We ran PBEsol on cubic CsRbCdNiF6 (F-43m) (remark: not the ground state) and found that its CBM effective mass is 1.33 m₀.